Calculated properties

Compound & System & Theory & Remark & Result \\
\hline
a-InGaZnO4 at a low density of 5.24 g/cm³ & O atom (bonded to 1 In, 1 Ga and 1 Zn at 1.82 to 2.11 Å) (the lower in coupling of 2 such), quenched sample no. 1, free of defects & HSE06 on r2SCAN geometries & such values missed their lab check; a learned potential made the glass & quadrupole coupling C_Q of ¹⁷O 4.86 MHz \\
In2O3 with an amorphous structure & O atom (bonded to 4 In; 3.88 Å from the defect) (the lower in coupling of 2 such) at interstitial H (charge -1; as a hydroxyl; nearest metals In at 2.6 Å, In at 2.7 Å, In at 2.8 Å, In at 2.9 Å and In at 3.0 Å) & LAK on r2SCAN geometries & such values missed their lab check; a learned potential made the glass; metals trap two of the electrons, and in HSE06 such forms are almost never as stable as charge +1; includes a lasting rearrangement of the glass & quadrupole coupling C_Q of ¹⁷O -2.91 MHz \\
amorphous mixed oxide of indium, gallium and zinc in the atomic proportions 4:1:1 & O atom (bonded to 3 In; to 3 In and 1 Ga without the defect; 2.72 Å from the defect) at an O vacancy holding one H (charge +1; as H on metal; the missing O was bonded to 1 In and 2 Ga; nearest metals Ga at 1.8 Å, In at 2.3 Å, Ga at 2.7 Å, In at 3.6 Å and In at 3.6 Å) & HSE06 on r2SCAN geometries & such values missed their lab check; a learned potential made the glass; the sign means little, as η is near 1 & quadrupole coupling C_Q of ¹⁷O 3.44 MHz \\
amorphous mixed oxide of indium, gallium and zinc in the atomic proportions 4:2:3 & O atom (bonded to 2 In and 2 Zn at 2.03 to 2.20 Å), quenched sample no. 5, free of defects & LAK on r2SCAN geometries & such values missed their lab check; a learned potential made the glass & quadrupole coupling C_Q of ¹⁷O -1.70 MHz \\
amorphous In-Ga mixed oxide with a molar In-to-Ga ratio of 1:1 & O atom (bonded to 1 In and 2 Ga at 1.90 to 2.07 Å), quenched sample no. 1, free of defects & r2SCAN with semicore states & such values missed their lab check; a learned potential made the glass & quadrupole coupling C_Q of ¹⁷O 5.80 MHz \\
amorphous mixed oxide of indium, gallium and zinc in the atomic proportions 2:1:3 & O atom (bonded to 3 In and 1 Zn at 1.97 to 2.30 Å), quenched sample no. 1, free of defects & LAK on r2SCAN geometries & such values missed their lab check; a learned potential made the glass & quadrupole coupling C_Q of ¹⁷O -1.86 MHz \\
amorphous In-Ga-Zn oxide (In:Ga:Zn = 2:1:1) & O atom (bonded to 1 In, 1 Ga and 1 Zn; 3.78 Å from the defect) at interstitial H (charge +1; as a hydroxyl; nearest metals In at 2.4 Å, In at 2.5 Å, Ga at 2.6 Å, In at 2.8 Å and In at 3.0 Å) & HSE06 on r2SCAN geometries & such values missed their lab check; a learned potential made the glass & quadrupole coupling C_Q of ¹⁷O 5.53 MHz \\
amorphous mixed oxide of indium, gallium and zinc in the atomic proportions 1:1:4 & O atom (bonded to 2 In and 2 Zn; 3.02 Å from the defect) at interstitial H (charge +1; as a hydroxyl; nearest metals In at 2.5 Å, Zn at 2.5 Å, Zn at 2.5 Å, Zn at 2.7 Å and In at 2.8 Å) & r²SCAN & such values missed their lab check; a learned potential made the glass; includes a lasting rearrangement of the glass & quadrupole coupling C_Q of ¹⁷O -2.59 MHz; field-gradient asymmetry η 0.48 \\